{"compound": "LaIrCuZn", "space_group": "R3m", "method": "r2SCAN meta-GGA", "bulk modulus [GPa]": 91}
{"compound": "BiGaAlAs3", "space_group": "C222_1, No. 20", "method": "DFT-LDA", "calculated bandgap energy [eV]": 0.0}